At the r2SCAN+rVV10 level, Au(111) slab, initially bare, with O surface coverage of 13.7 atoms per square nanometre (0.87 nm² cell) (remark: a rebuilt layer, which a real surface needn't reach; from a provisional projection) shows a ⟨ICOHP⟩ of O–Au bonds, added O bound to 3 Au of -2.76 eV and a mean O-Au bond order (ICOBI) for added O bonded to 3 Au of 0.39.